First-principles data

compound & space group & system & method & remark & electron affinity [eV] \\
\hline
SnSb$_{2}$Se$_{2}$Te$_{2}$ & R3m, No. 160 & 2D form, layer number N = 1 & r2SCAN+rVV10 & doubtful & 4.8 \\
SiO2 & - & (0001) film, about 9 Å thick, with Se for the outermost O & GGA-PBE & - & 4.0 \\
Ga$_{4}$TeSe$_{2}$S & P2/m, No. 10 & 2D form, 2-layer stack & PBE0@PBE & - & 3.3 \\
ordered Al$_{0.5}$Ga$_{0.5}$As(11-20) surface & P3m1, No. 156 & 12.0 Å thick layer & PBE+D3(BJ) & - & 3.9 \\